| compound | symmetry | case | theory | remark | result |
|---|---|---|---|---|---|
| w-aluminum nitride | - | Sc at the Al position next to interstitial N (Sc_Al–Nᵢ), charge +1, spin 1, about Cs symmetry, nucleus: N with 1 N at 1.26 Å, 2 Al at 1.91 Å and 1 Sc at 2.44 Å, part of the defect, 1.26 Å from the atom with the most spin | PBEsol on HSE06 geometries | - | ¹⁴N Fermi contact hyperfine constant 4.10 MHz; ¹⁴N anisotropic hyperfine constant b (A∥ = a + 2b) -8.74 MHz; ¹⁴N nuclear quadrupole coupling constant -1.14 MHz; spin density integrated over the atom's Voronoi cell 0.645 electrons |
| NO adsorbed on Ru(0001) precovered with 5.9 Cl per nm² | - | 1.02 nm² cell | r²SCAN+rVV10//rev-vdW-DF2 | the same calculation in rev-vdW-DF2 missed its lab check on clean surfaces | adsorption energy, with more negative values meaning stronger binding -2.62 eV; adsorption energy difference from the bare surface (positive if weaker) 0.28 eV |
| gaseous SeCl(OEt) | - | name: chloro(ethoxo)selenium | binary-encounter-Bethe (BEB) theory on G0W0 levels//ωB97X-D3(BJ) | not checked against measurements | total electron impact ionisation cross-section at 10 eV 0.209 Å²; total electron impact ionisation cross-section at 12 eV 0.701 Å²; total electron impact ionisation cross-section at 15 eV 2.32 Å²; total electron impact ionisation cross-section at 20 eV 5.67 Å²; total electron impact ionisation cross-section at 30 eV 10.4 Å²; total electron impact ionisation cross-section at 50 eV 14.3 Å² |
| α-quartz SiO2 | P3221 | Ge on Si's site next to Zr on Si's site, net spin 0 μB at charge 0 and 1 μB at charge -1 | HISS | the same atoms are lower as another defect; the pair isn't bound at some charges; such values missed their lab check | vertical defect-to-conduction-band transition energy, initial charge -1 4.68 eV; photon energy of vertical emission on hole capture at charge -1, if radiative 4.29 eV |
| Ru₂Al₃ | I4/mmm, No. 139 | Sc dissolved, chemical potentials bounded by the elemental phases or spontaneous vacancy formation, competing compounds not considered | PBEsol on r²SCAN geometries | the same calculation in r2SCAN missed its lab check; this route is in doubt | Ru-rich equilibrium activation enthalpy of diffusion via V_Ru, with its most stable site as the zero of energy 7.41 eV; Q (V_Al mechanism, equilibrium, Ru-rich, from the most stable site) 3.11 eV; Q (V_Ru mechanism, equilibrium, Al-rich, from the most stable site) 3.47 eV; Al-rich equilibrium activation enthalpy of diffusion via V_Al, with its most stable site as the zero of energy 4.76 eV |
| amorphous GaZnO_x (Ga/Zn = 5/1) | - | O atom (bonded to 2 Ga and 1 Zn; 3.23 Å from the defect) at an O vacancy (charge +2; the missing O was bonded to 3 Ga; nearest metals Ga at 1.9 Å, Ga at 2.8 Å, Ga at 2.9 Å, Ga at 3.1 Å and Ga at 3.6 Å) | LAK on r²SCAN geometries | such values missed their lab check; a learned potential made the glass; includes a lasting rearrangement of the glass | C_Q (e²qQ/h) of ¹⁷O 5.89 MHz |
| HZO (HfZrO₄) | Pc, No. 7 | Cr at the Hf position (Cr_Hf), polar orthorhombic phase, Hf and Zr in alternate (001) planes, charge -2, spin 2, about C1 symmetry, nucleus: Hf with 7 O at 2.04 to 2.29 Å, 3.69 Å from the atom with the most spin | PBEsol on HSE06 geometries | - | spin density integrated over the atom's Voronoi cell 0.008 electrons |
| amorphous InGaO_x (In/Ga = 2/1) | - | O atom (bonded to 4 In; 3.80 Å from the defect) at an O vacancy (charge 0; the missing O was bonded to 2 In and 1 Ga; nearest metals Ga at 1.6 Å, In at 1.9 Å, In at 2.6 Å, Ga at 3.1 Å and In at 3.6 Å) | r2SCAN meta-GGA | not checked against measurements; a learned potential made the glass; with the core hole its sign may differ | ΔE_B(O 1s, initial state) with respect to the pristine-film O average -0.52 eV; O 1s binding energy shift in the initial-state approximation, relative to the same atom without the defect 0.04 eV |
| zirconium silicate (ZrSiO₄) | I4₁/amd, No. 141 | La at the Zr position next to La at the Zr position (La_Zr–La_Zr), charge -1, spin 1/2, about Cs symmetry, nucleus: La with 8 O at 2.27 to 2.49 Å, part of the defect, 2.39 Å from the atom with the most spin | PBEsol on HSE06 geometries | the isotropic part lacks core polarization | isotropic part of the ¹³⁹La hyperfine tensor -18.7 MHz; anisotropic ¹³⁹La hyperfine coupling constant b (A∥ = a + 2b) 36.7 MHz |
| bare MgO (100) substrate | - | N atom (bonded to 2 C and Sn) of intact adsorbed Sn(NMe2)4, at a coverage of 0.71/nm² | r²SCAN on r²SCAN+rVV10 geometries | - | ground-state QTAIM charge of N -1.30 e; N Bader charge (core-hole state, incl. hole charge) -1.20 e; adsorbate Bader electron gain in the core-hole state (overstates charge transfer) 0.13 |
| AlSb:Be (F-43m, N_Be = 2.7×10²⁰ cm⁻³, 1.56% of Al sites) | - | neutral dopants in a periodic supercell, lattice constants fixed at the undoped r2SCAN+rVV10 values, without SOC | TASK on r²SCAN geometries | not checked against measurements | conduction valley offset ΔE_L from the band edge (undoped host) 0.373 eV; shift of the L-point conduction band valley relative to E_C after doping -0.007 eV; Γ-valley offset from the conduction band edge in the undoped material 0.956 eV; Δ(E_Γ − E_c) of the Γ conduction valley on doping -0.009 eV |
| clean platinum (111) surface | - | ordered monolayer of the carboxylic acid C9H18O2 (R-COOH → RCOO* + ½ H2, R = octyl), molecules packed at 3.75 per nm², 1 to a cell | r²SCAN+rVV10 on rev-vdW-DF2 geometries | this kind of calculation missed its lab check; such changes were mostly too negative | Φ_coated − Φ_uncoated -1.83 eV |
| CH₃O on Al₃Ta(110) with Al termination and an O precoverage of 10.8 per nm² | - | simulation cell of 1.4 nm² in the surface plane | rev-vdW-DF2 | this method missed its lab check on clean surfaces; the surface itself rearranges; the layer rearranges into a lower form than its reference; the layer has a lower arrangement that the search missed | ΔE_form with CH₄, H₂O and H₂ gases as the energy reference -1.55 eV; adsorption energy difference from the bare surface (positive if weaker) -1.11 eV |
| SiCl₂N(CH₃)₂* dissociation to N(CH₃)₂* and SiCl₂* on the mixed Ni/Si termination of NiSi(010) (b < a < c setting) | - | - | harmonic transition-state theory on rev-vdW-DF2 | this method missed its lab check on barriers | decadic logarithm of the forward rate coefficient in s⁻¹ at 200 °C 7.9; decadic logarithm of the forward rate coefficient in s⁻¹ at 300 °C 8.7; decadic logarithm of the forward rate coefficient in s⁻¹ at 400 °C 9.3; log10 of the reverse reaction rate per site in s⁻¹ at unit coverages and 300 °C 5.3 |
| amorphous GaZnO_x (Ga/Zn = 2/1) | - | Ga atom (bonded to 4 O; 3.71 Å from the defect) at an O vacancy holding one H (charge +1; as H on metal; the missing O was bonded to 2 Ga and 1 Zn; nearest metals Ga at 1.8 Å, Zn at 2.1 Å, Ga at 2.7 Å, Ga at 3.6 Å and Ga at 3.6 Å) | r2SCAN meta-GGA | not checked against measurements; a learned potential made the glass; without the cell's charged background, about 0.2 eV higher per unit of positive charge; with the core hole its sign may differ | ΔE_B(Ga 1s, initial state) with respect to the pristine-film Ga average -0.14 eV; Ga 1s binding energy shift in the initial-state approximation, relative to the same atom without the defect 0.06 eV |
| Si-N bond scission by aqueous H₃PO₄ in Si(NH₂)₂F-NHSiH₃ (a model cluster for Si3N4) | - | 6 extra explicit H2O, [etchant] = 1 M, associative pathway | PBE0-D3(BJ)/SMD//B3LYP-D4 | this method missed its lab check | Gibbs free energy of association of the separated reactants into the reactant complex at 25 °C 6.5 kJ mol⁻¹; relative Gibbs energy of TS1 (Si-O formation, 25 °C, separated reactants taken as zero) 15.5 kJ mol⁻¹; Gibbs free energy at 25 °C of adduct intermediate Int1 referenced to the infinitely separated reactants -31.9 kJ mol⁻¹; Gibbs free energy change from the isolated reactants to the second transition state (hydrogen transfer) at 25 °C -27.6 kJ mol⁻¹; free energy of intermediate 2 (an adduct) with respect to the isolated reactants at 25 °C -56.5 kJ mol⁻¹; ΔG‡ for Si-O bond formation via TS3 measured from the separated reactants at 25 °C -21.5 kJ mol⁻¹ |